Calculated properties

With r²SCAN+U, we obtain for NaNbMoO₆ (space group Ima2) a theoretical electronic band gap of 3.16 eV.